VSn2S4Se2 (space group C2/m), on the lattice of TaSn2S4Se2; r²SCAN+rVV10; net spin moment: 0.12 μ_B/atom